Formula	Case	Theory	Remark	Gain of s electrons in the atom's sphere (relative to the same atom without the defect)
amorphous indium gallium zinc oxide with an atomic ratio of In:Ga:Zn = 4:2:3	In atom (with a share of the trapped electrons; neighbours O at 2.10, 2.18, 2.21 and 2.37 Å; nearest metal Ga at 3.13 Å; 1.67 Å from the defect) at an O vacancy (charge 0; the missing O was bonded to 2 In, 1 Ga and 1 Zn; nearest metals In at 1.7 Å, Zn at 1.9 Å, In at 2.5 Å, Ga at 2.6 Å and Zn at 3.5 Å)	DFT-r2SCAN	a learned potential made the glass; it may ionize in a larger cell	0.12
amorphous InGaZnO4 of low density (5.53 g/cm³)	In atom (with a share of the trapped electrons; neighbours O at 2.14, 2.18, 2.18 and 2.59 Å; nearest metal Zn at 2.64 Å; 2.88 Å from the defect) at an O vacancy holding one H (charge -1; as H on metal; the missing O was bonded to 1 Ga and 2 Zn; nearest metals Ga at 1.8 Å, Zn at 2.1 Å, Zn at 2.6 Å, In at 2.9 Å and Ga at 3.1 Å)	DFT-r2SCAN	a learned potential made the glass; the structure isn't a minimum in HSE06; it may ionize in a larger cell; metals trap two of the electrons, and in HSE06 such forms are almost never as stable as charge +1; includes a lasting rearrangement of the glass	0.17
amorphous indium gallium zinc oxide with an atomic ratio of In:Ga:Zn = 2:1:1	Ga atom (with a share of the trapped electrons; neighbours O at 1.86, 1.93 and 1.97 Å; nearest metal In at 2.76 Å; 3.13 Å from the defect) at interstitial H (charge -1; as a hydroxyl; nearest metals Zn at 2.5 Å, Ga at 2.8 Å, In at 2.8 Å, In at 3.0 Å and In at 3.0 Å)	DFT-r2SCAN	a learned potential made the glass; it may ionize in a larger cell; metals trap two of the electrons, and in HSE06 such forms are almost never as stable as charge +1	0.10
amorphous Ga2O3	Ga atom (with a share of the trapped electrons; neighbours O at 1.95, 1.97, 1.98 and 2.21 Å; nearest metal Ga at 2.51 Å; 3.36 Å from the defect) at interstitial H (charge -1; as a hydroxyl; nearest metals Ga at 2.4 Å, Ga at 2.6 Å, Ga at 2.7 Å, Ga at 2.8 Å and Ga at 2.9 Å)	DFT-r2SCAN	a learned potential made the glass; metals trap two of the electrons, and in HSE06 such forms are almost never as stable as charge +1; includes a lasting rearrangement of the glass	0.09
a-Ga-Zn-O (cation ratio Ga:Zn = 1:1)	Ga atom (with a share of the trapped electrons; neighbours O at 1.88, 1.91 and 2.00 Å; nearest metal Zn at 2.38 Å; 1.34 Å from the defect) at an O vacancy holding one H (charge -1; as H on metal; the missing O was bonded to 2 Ga and 2 Zn; nearest metals Ga at 1.3 Å, Zn at 1.8 Å, Zn at 2.1 Å, Zn at 3.2 Å and Zn at 3.4 Å)	DFT-r2SCAN	a learned potential made the glass; metals trap two of the electrons, and in HSE06 such forms are almost never as stable as charge +1	0.14
amorphous indium gallium zinc oxide with an atomic ratio of In:Ga:Zn = 3:2:1	In atom (with a share of the trapped electrons; neighbours O at 2.11, 2.14, 2.28 and 2.57 Å; nearest metal In at 2.87 Å; 2.08 Å from the defect) at an O vacancy (charge 0; the missing O was bonded to 2 In and 2 Ga; nearest metals In at 2.1 Å, In at 2.1 Å, Ga at 2.1 Å, Ga at 2.4 Å and In at 3.5 Å)	DFT-r2SCAN	a learned potential made the glass	0.11
amorphous indium gallium zinc oxide with an atomic ratio of In:Ga:Zn = 2:2:1	In atom (with a share of the trapped electrons; neighbours O at 2.18, 2.19, 2.22, 2.23 and 2.37 Å; nearest metal In at 2.79 Å; 2.87 Å from the defect) at interstitial H (charge -1; as a hydroxyl; nearest metals Zn at 2.4 Å, Zn at 2.5 Å, In at 2.8 Å, In at 2.9 Å and In at 2.9 Å)	DFT-r2SCAN	a learned potential made the glass; metals trap two of the electrons, and in HSE06 such forms are almost never as stable as charge +1; includes a lasting rearrangement of the glass	0.05
amorphous indium gallium zinc oxide with an atomic ratio of In:Ga:Zn = 1:2:1	Zn atom (with a share of the trapped electrons; neighbours O at 1.96, 2.02 and 2.09 Å; nearest metal Zn at 2.55 Å; 1.59 Å from the defect) at an O vacancy (charge 0; the missing O was bonded to 1 Ga and 3 Zn; nearest metals Zn at 1.5 Å, Zn at 1.6 Å, Zn at 1.6 Å, Ga at 2.7 Å and In at 3.5 Å)	DFT-r2SCAN	a learned potential made the glass	0.08
a-Ga-Zn-O (cation ratio Ga:Zn = 1:5)	Ga atom (with a share of the trapped electrons; neighbours O at 1.82, 1.88 and 1.89 Å; nearest metal Ga at 2.59 Å; 1.58 Å from the defect) at an O vacancy (charge 0; the missing O was bonded to 2 Ga and 1 Zn; nearest metals Ga at 1.4 Å, Ga at 1.6 Å, Zn at 1.7 Å, Zn at 3.3 Å and Zn at 3.4 Å)	DFT-r2SCAN	a learned potential made the glass	0.05
amorphous In-Ga-Zn oxide (In:Ga:Zn = 1:3:2)	Ga atom (with a share of the trapped electrons; neighbours O at 1.85, 1.89 and 1.92 Å; nearest metal Ga at 2.51 Å; 1.54 Å from the defect) at an O vacancy (charge 0; the missing O was bonded to 1 In and 2 Ga; nearest metals Ga at 1.5 Å, Ga at 1.6 Å, In at 2.7 Å, Zn at 3.3 Å and In at 3.5 Å)	DFT-r2SCAN	a learned potential made the glass	0.08
amorphous indium gallium zinc oxide with an atomic ratio of In:Ga:Zn = 3:1:1	Zn atom (with a share of the trapped electrons; neighbours O at 1.95, 1.99 and 2.11 Å; nearest metal Ga at 2.34 Å; 3.88 Å from the defect) at interstitial H (charge -1; as a hydroxyl; nearest metals Zn at 2.3 Å, Zn at 2.4 Å, Ga at 2.5 Å, Ga at 2.6 Å and In at 2.6 Å)	DFT-r2SCAN	a learned potential made the glass; it may ionize in a larger cell; metals trap two of the electrons, and in HSE06 such forms are almost never as stable as charge +1	0.07
amorphous indium gallium zinc oxide with an atomic ratio of In:Ga:Zn = 2:1:3	In atom (with a share of the trapped electrons; neighbours O at 2.08, 2.09, 2.34 and 2.46 Å; nearest metal Ga at 2.62 Å; 2.65 Å from the defect) at interstitial H (charge -1; as a hydroxyl; nearest metals Zn at 2.4 Å, Zn at 2.5 Å, In at 2.6 Å, In at 2.6 Å and In at 2.7 Å)	DFT-r2SCAN	a learned potential made the glass; metals trap two of the electrons, and in HSE06 such forms are almost never as stable as charge +1; includes a lasting rearrangement of the glass	0.10